[r²SCAN+D3(BJ)] C18H4Cl4Sb4S4 in #2 (remark: doubtful: the cells may differ in a second way, such as a distortion that only some of them made, so their differences needn't come from the stated change): computed smallest direct gap = 1.022 eV
[r²SCAN+rVV10] CuInSi2O6 in R3: computed smallest direct gap = 0.809 eV
[SCAN] LiInO2 in #194, on the lattice of YLiO2: computed smallest direct gap = 1.956 eV
[HSE06] Sn3Si2GeN8 in #8, at 10 GPa: computed smallest direct gap = 2.698 eV, reciprocal of the direction-averaged inverse hole effective mass = 0.685 m₀
[HSE06+D3(BJ)] C10H6Cl2N2O4 in #2: computed smallest direct gap = 2.440 eV
[rVV10] C3H6S in #14: computed smallest direct gap = 1.788 eV
[LMBJ] In8N2AsP3Sb2 in #5: computed smallest direct gap = 0.333 eV
[DSH] Sr4SeTe3 in #65, +2.4% uniaxial strain along [100]: computed smallest direct gap = 2.878 eV
[HSE06] SnCdPb2Se4 in #156: computed smallest direct gap = 1.723 eV
[HSE06+D3(BJ)] Si6H22N2O6P2 in #14: computed smallest direct gap = 5.078 eV
[r2SCAN] MgSn2O3 in #31, -1% biaxial strain in the (001) plane: computed smallest direct gap = 1.698 eV
[WC] KClF6 in #166: computed smallest direct gap = 3.501 eV
[HSE06+D3] ScI3 in #176, started as P63/m: computed smallest direct gap = 2.747 eV
[mTASK] LaAg3Sb2 in P-3m1: computed smallest direct gap = 0.854 eV
[rev-vdW-DF2] TiP2O6F2 in #147: computed smallest direct gap = 3.161 eV
[HSE06] In3Al2P3As2 in R3m, -3.6% biaxial strain in the (0001) plane: computed smallest direct gap = 1.385 eV